{"compound": "tetragonal intermetallic VMnFeMg", "space_group": "P4/nmm", "method": "PBEsol+SOC", "remark": "doubtful: it includes the strain energy of another functional's geometry", "energy difference ΔE with respect to the F-43m ordered configuration [meV/atom]": -106.9}